First-principles data

compound & symmetry & system & method & result \\
\hline
LaScVAsO8 & I-4m2 & - & TPSS & formation energy -2.60 eV/atom \\
WMo9Ge4Si2 & P1 & neutral Mo vacancy (site 2 of 8), 32-atom cell, from the pure elements & PET-MAD-S 1.6 (machine-learned potential) & formation energy 1.25 eV \\